Computed values

Compound & Space group & Method & Remark & Result \\
\hline
KAuO2 & Cmcm & PBEsol & - & static dielectric constant 6 \\
FeCo2PdN & P4/mmm & PBEsol & without LO-TO splitting & highest zone-center phonon frequency 618 cm⁻¹ \\